At the PBEsol level, the band of the rock of CH3 bonded to C (the highest in wavenumber of 3 such; one mode per cell) at the reacting site after the step O-AlMe(OiPr)* + H2O → O-Al(OH)(OiPr)* + CH4 (earlier: AlMe2(OiPr) monomer binds at O-H and loses Me as CH4) on amorphous InGaZnO₄ surface with 6.9 OH groups per nm² (1.2 nm² cell) (remark: not checked against measurements; one small patch, and a learned potential made the glass; the product may have lower forms) shows an IR intensity per cell with the field normal to the surface of 0.5 km/mol.